Calculated properties

We ran rev-vdW-DF2 on HNEt2 adsorbed on Ru(0001), with a quarter layer of O in hcp hollows (2×2) (molecular adsorption, coverage 0.99 nm⁻²) and found that its shortest bond from adsorbate N to surface Ru is 2.33 Å.